{"formula": "KBiCl4", "sg": "C2/c", "xc": "r2SCAN+rVV10 shifted to the HSE06 gap", "n(589 nm) at 33° from c": 1.86, "RI at 589 nm (vibration direction 54° from a)": 1.90, "refractive index n along [010] at λ = 589 nm": 1.91}
{"formula": "Sc2ZnAl", "sg": "Fm-3m", "xc": "r2SCAN", "plasma energy [eV]": 3.58, "rms band velocity at the Fermi level [×10⁵ m/s]": 3.92, "resistivity–mean free path product (ρλ) [×10⁻¹⁶ Ω m²]": 16.3}
{"formula": "Sr2AlSn", "sg": "P21/m", "xc": "r2SCAN", "minimum aluminum–tin bond distance d_min [Å]": 2.80, "minimum strontium–aluminum bond distance d_min [Å]": 3.46}
{"formula": "LiZn13", "sg": "Fm-3c", "xc": "r2SCAN", "density of states at the Fermi level [per eV per atom]": 0.10}
{"formula": "Mg3Zn7Al2", "sg": "R-3m", "xc": "r2SCAN", "shortest Zn–Zn bond length [Å]": 2.55, "minimum zinc–aluminum bond distance d_min [Å]": 2.62, "minimum magnesium–zinc bond distance d_min [Å]": 2.97, "minimum magnesium–aluminum bond distance d_min [Å]": 3.00}
{"formula": "BaB2S4", "sg": "R-3", "xc": "r2SCAN+rVV10", "mean net atomic charge of Ba from Bader analysis [e]": 1.56, "mean net atomic charge of B from Bader analysis [e]": 1.78, "mean net atomic charge of S from Bader analysis [e]": -1.28}
{"formula": "Sc2Rh3Si", "sg": "P63/mmc", "xc": "r2SCAN", "ε1 at 633 nm": 0.39, "dielectric loss factor ε″ at 633 nm wavelength": 28}
{"formula": "Zr3Al", "sg": "Pm-3n", "xc": "r2SCAN", "density of states at the Fermi level [per eV per atom]": 0.92}